Within PBEsol ΔSCF on r2SCAN geometries, In on Cd's site next to a vacancy of Te in zinc-blende CdTe (F-43m) (charge +1, atom: Te with 3 Cd at 2.81 to 2.84 Å and 1 In at 3.11 Å, 3.1 Å from the defect) (remark: such values missed their lab check, which had only other elements) is found to have a ΔBE(Te 3d) vs. defect-free bulk of 0.04 eV.